DFT results

## pyrite-type lithium superoxide(0 0 1), film 9.6 angstroms in thickness
r2SCAN meta-GGA results
ionisation energy: 5.08 eV

## NiRu3 (space group P-6m2), nickel-site gold, substituted fraction x = 1/9
r2SCAN meta-GGA results
lattice parameter along the a axis: 2.684 Å
unit-cell parameter c: 8.380 Å
⟨dNN⟩ (dopant site, 12-fold coordination): 2.695 Å
ΔV_atom/V_atom: 1.404 %

## Pt3Ir (space group Pm-3m), iridium-site rhodium, substituted fraction x = 1/8
r2SCAN meta-GGA results
D(E) averaged from about 0.4 eV below to about 0.4 eV above EF: 1.370 states/eV per atom

## Ta3Si2 (space group P4/mbm), neutral hydrogen in an interstitial position, periodic cell with 30 atoms
vdW-DF3-opt2 results
D(E) averaged from about 0.4 eV below to about 0.4 eV above EF: 0.526 states/eV per atom

## YMn2Ga4 (space group I4/mmm), (101) surface, 4.0 Å film
HSE06 hybrid DFT results
calculated band gap Eg: 0.00 eV

## CoScP (space group Pnma), neutral scandium vacancy, periodic cell with 24 atoms
DFT-LDA results
D(E) averaged from about 0.4 eV below to about 0.4 eV above EF: 0.731 states/eV per atom

## TiTaNbMo6 (space group Fmm2), Hf substituting for Nb, 1 in 4
DFT (PBEsol) results
D(E) averaged from about 0.4 eV below to about 0.4 eV above EF: 0.734 states/eV per atom

## Mn2FeCo (space group I-4m2), (100) surface, 6.9 Å film
DFT (PBEsol) results
remark: doubtful
work function Φ: 4.64 eV